compound, space group, system, theory, remark, result
Mg6Pd2AlGa, Pmm2, -1% uniaxial strain along [010], HSE12s, doubtful, strain energy E_s 0.625 meV atom⁻¹
Pt3O4, Pm-3n, "-1.5% uniaxial strain along [001], other dimensions held", DFT-PBEsol, -, strain energy E_s 3.342 meV atom⁻¹; uniaxial stress (tension positive) -5.364 GPa
SnIn5Sb2AsTe, P1, "+3% biaxial strain in the (001) plane, other dimensions held", PET-OMat-S+D3(BJ) (machine-learned potential), -, strain energy E_s 15.98 meV atom⁻¹; average in-plane stress (σ_xx + σ_yy)/2 (tensile > 0) 2.370 GPa
Bi2Te3, P-3m1, +1% biaxial strain in the (0001) plane, GFN1-xTB (tight binding), -, strain energy E_s 0.856 meV atom⁻¹; average in-plane stress (σ_xx + σ_yy)/2 (tensile > 0) 0.445 GPa
TaTiO4, I-4m2, +0.8% biaxial strain in the (001) plane, MACE-MPA-0 (machine-learned potential), -, strain energy E_s 1.366 meV atom⁻¹; average in-plane stress (σ_xx + σ_yy)/2 (tensile > 0) 2.184 GPa
AgYBaSe3, Cmcm, -1% biaxial strain in the (001) plane, MACE-MPA-0 (machine-learned potential), -, strain energy E_s 1.666 meV atom⁻¹; average in-plane stress (σ_xx + σ_yy)/2 (tensile > 0) -0.990 GPa
Ga6PAs5, Cm, -1% biaxial strain in the (010) plane, GFN1-xTB (tight binding), -, strain energy E_s 1.594 meV atom⁻¹; average in-plane stress (σ_xx + σ_yy)/2 (tensile > 0) -1.096 GPa
Pt3Pd5V4, C2, +3% biaxial strain in the (001) plane, DFT (r2SCAN), doubtful, strain energy E_s 18.65 meV atom⁻¹
NiAs-type ScTe, -, -1% biaxial strain in the (10-10) plane, SevenNet-0 (machine-learned potential), -, strain energy E_s 1.260 meV atom⁻¹; average in-plane stress (σ_xx + σ_yy)/2 (tensile > 0) -0.789 GPa
Zr8W, I4/mmm, "+1% biaxial strain in the (001) plane, other dimensions held", PET-MAD-S 1.6 (machine-learned potential), -, strain energy E_s 2.242 meV atom⁻¹; average in-plane stress (σ_xx + σ_yy)/2 (tensile > 0) 1.597 GPa
α-Al2SrO4, -, -1.5% biaxial strain in the (100) plane, DFT (r2SCAN), -, strain energy E_s 2.927 meV atom⁻¹; average in-plane stress (σ_xx + σ_yy)/2 (tensile > 0) -2.077 GPa
Pb5S2Se2Te, C2/m, -2.25% uniaxial strain along [010], DFT-PBEsol, -, strain energy E_s 6.578 meV atom⁻¹; uniaxial stress (tension positive) -3.407 GPa
Cu4Ti3, I4/mmm, "+1.5% uniaxial strain along [110], other dimensions held", EAM (force field), doubtful: it relaxed to a cell whose proportions differ from the given one's by over 8%, strain energy E_s 1.924 meV atom⁻¹; uniaxial stress (tension positive) 2.781 GPa
CaOF, C2/m, "+3.6% biaxial strain in the (001) plane, other dimensions held", hybrid DFT (HSE06), doubtful: two programs disagree under PBEsol, strain energy E_s 19.77 meV atom⁻¹
fergusonite NbLuO4, -, -2% uniaxial strain along [010], MACE-MPA-0+D3(BJ) (machine-learned potential), -, strain energy E_s 3.150 meV atom⁻¹; uniaxial stress (tension positive) -4.335 GPa
orthorhombic perovskite GaNdO3, -, +2% biaxial strain in the (001) plane, MACE-MPA-0 (machine-learned potential), -, strain energy E_s 7.486 meV atom⁻¹; average in-plane stress (σ_xx + σ_yy)/2 (tensile > 0) 4.846 GPa